| compound | symmetry | functional | result | measured |
|---|---|---|---|---|
| BaTiO3 | Cmc21, #36 | r²SCAN+rVV10 | crystallographic density Dx 5.89 g/cm^3; decomposition energy (negative if stable) 10 meV per atom; cohesive energy per atom 6.62 eV atom⁻¹ | BaTiO3 (P4mm): density = 6.02 g/cm³ (300 K) |
| ε-InSe | P-6m2 | r²SCAN+rVV10 | crystallographic density Dx 5.47 g/cm^3; decomposition energy (negative if stable) -42 meV per atom; cohesive energy per atom 3.33 eV atom⁻¹ | InSe (phase not stated): density = 5560 kg/m³ |
| ThBi3Te | P4/nmm, #129 | vdW-DF-cx | crystallographic density Dx 10.30 g/cm^3; decomposition energy (negative if stable) 83 meV per atom; density of states at the Fermi level 0.61 per eV per atom | - |
| Mo3Se2S4 | P-62m, #189 | r²SCAN+rVV10 | crystallographic density Dx 5.08 g/cm^3; decomposition energy (negative if stable) 26 meV per atom; cohesive energy per atom 4.86 eV atom⁻¹ | - |
| L12 TiAl3 | - | r²SCAN | crystallographic density Dx 3.46 g/cm^3; decomposition energy (negative if stable) 32 meV per atom; cohesive energy per atom 4.28 eV atom⁻¹; density of states at the Fermi level 0.55 per eV per atom | TiAl3 (I4/mmm): density = 3.4 g/cm³ |
| Li2Ge2Te3 | R-3m, #166 | r²SCAN+rVV10 | crystallographic density Dx 5.18 g/cm^3; cohesive energy per atom 3.14 eV atom⁻¹ | - |
| Cs2Be2O3 | P21/c, #14 | r²SCAN+rVV10 | crystallographic density Dx 3.95 g/cm^3; decomposition energy (negative if stable) 45 meV per atom; cohesive energy per atom 4.84 eV atom⁻¹ | - |
| Cs2Se3S2 | P212121 | r²SCAN+rVV10 | crystallographic density Dx 4.09 g/cm^3; decomposition energy (negative if stable) 4 meV per atom; cohesive energy per atom 3.02 eV atom⁻¹ | - |
| TiO | Pm-3m | r²SCAN+rVV10 | crystallographic density Dx 4.79 g/cm^3; decomposition energy (negative if stable) 157 meV per atom; cohesive energy per atom 6.60 eV atom⁻¹; density of states at the Fermi level 0.57 per eV per atom | TiO (NaCl-related): density = 4927 kg/m³; TiO (phase not stated): cohesive energy = 1238.8 kJ/mol (standard enthalpy of atomisation at 298 K) |
| KZn4AsP2 | R-3m, #166 | r²SCAN | crystallographic density Dx 4.41 g/cm^3; decomposition energy (negative if stable) -4 meV per atom; cohesive energy per atom 2.45 eV atom⁻¹ | - |
| NaIO2F2 | Cmcm, #63 | r²SCAN+rVV10 | crystallographic density Dx 4.03 g/cm^3; decomposition energy (negative if stable) -55 meV per atom; cohesive energy per atom 3.22 eV atom⁻¹ | - |
| K3Al2As3 | P21/m, #11 | r²SCAN+rVV10 | crystallographic density Dx 3.02 g/cm^3; decomposition energy (negative if stable) -69 meV per atom; cohesive energy per atom 3.15 eV atom⁻¹ | - |